Simulation summary

compound; space group; theory; result
NpO2(IO3); Pna21; DFT (r2SCAN); "bulk over shear modulus 1.40; longitudinal sound speed 3.18 km/s; transverse sound speed 1.92 km/s; mean sound speed 2.12 km/s; Debye temperature 247 K; minimum lattice thermal conductivity 0.60 W/(m K)"
Zn12Sr; #139; DFT (r2SCAN); "unscreened plasma energy of free electrons 5.92 eV; least unscreened plasma energy over polarisations 5.00 eV; lowest plasmon 11.59 eV; plasmonic quality −ε1/ε2 at 633 nm 0.61; sunlight absorbed by an opaque piece 24 %; daylight through a 10 nm film 12 %"